Computed values

crystal; symmetry; case; functional; remark; result; expt.
3C-SiC; -; (110) surface plane, d_slab = 7.8 Å, hydrogen termination; optB88-vdW; -; electron affinity (EA) 3.0 eV; -
Co3MgO4; C2/m; (100) surface plane, 9.5 Å slab; DFT-PBEsol; not the ground state; "average nearest-neighbor distance 1.957 Å; separation of the film's two opposite outermost atomic planes 8.509 Å; minimum interatomic distance 1.810 Å"; -
Si2CN4; Aea2; (100) surface, 11.0 Å film; DFT (LDA); -; ionization potential 6.8 eV; -
B3 AlAs; -; (110) surface plane, 10.0 Å slab; r2SCAN+D3(BJ); -; calculated lowest direct bandgap 1.606 eV; bulk AlAs (cubic, F-43m): smallest direct gap 2.95 eV
Mn3Co3Pt2; P4mm; Au substituting for Pt (next to 8 Co and 4 Mn), 12.5% Au; DFT-r2SCAN; not the ground state; "electronic density of states near the Fermi level (within about 0.4 eV) 0.609 states/eV per atom; spin polarisation of the electronic states near the Fermi level -53.31 %; total spin magnetic moment of the cell 72.55 Bohr magnetons; highest spin moment of any atom 3.890 Bohr magnetons"; -
Pb2Si3C5; C2; -; HSE06@PBE; -; calculated lowest direct bandgap 2.765 eV; -
xenotime YPO4; I41/amd; neutral Y vacancy, calculated in a cell of 36 atoms; DFT (LDA); -; "total spin magnetic moment of the cell 3 Bohr magnetons; highest spin moment of any atom 0.427 Bohr magnetons"; -
NbTaLi2O6; R3; neutral Nb vacancy, calculated in a cell of 40 atoms; DFT-PBE; doubtful; total spin magnetic moment of the cell 5 Bohr magnetons; -
ordered Ta0.5Nb0.5C; P-6m2; -; r2SCAN+SOC; doubtful; electronic density of states near the Fermi level (within about 0.4 eV) 0.368 states/eV per atom; -
ThCo2As2; P4/nmm; -; DFT-PBEsol; -; "electronic density of states near the Fermi level (within about 0.2 eV) 0.415 states/eV per atom; spin polarisation of the electronic states near the Fermi level 6.01 %; highest spin moment of any atom 0.728 Bohr magnetons"; -
wurtzite CdTe; P63mc; (10-10) surface plane, 8.1 Å slab; SevenNet-0 (machine-learned potential); -; E_surf 0.2 J/m²; -
ordered TiSi0.75Ge0.25; P2/m; -; DFT-PBEsol; -; electronic density of states near the Fermi level (within about 0.4 eV) 0.581 states/eV per atom; -